Co<sub>8</sub>NbTa<sub>2</sub>Ti (P3m1, no. 156) by MACE-MPA-0 (machine-learned potential) -> Hill-averaged shear modulus G<sub>H</sub> 64.50 GPa, modulus of elasticity (Hill average) 175.3 GPa, C<sub>11</sub> 319.3 GPa, C<sub>12</sub> 167.2 GPa, C<sub>13</sub> 152.2 GPa, C<sub>33</sub> 286.0 GPa
TiNbTaHfO<sub>8</sub> (Cmm2, no. 35) by SevenNet-l3i5 (machine-learned potential) -> compression modulus 195 GPa
(001)-oriented W<sub>2</sub>C surface (Pbcn, no. 60), film thickness 10.4 Å by GGA-PBEsol -> density of states within about 0.2 eV of the Fermi energy 0.640 states/eV per atom
SnSi<sub>5</sub>C<sub>6</sub> (P3m1, no. 156), neutral silicon vacancy defect (Vac<sub>Si</sub>) (site 5 of 5), 36-atom cell, chemical potentials of the pure elements by AM05 (remark: doubtful: it includes the strain energy of another functional's geometry) -> defect formation energy 7.67 eV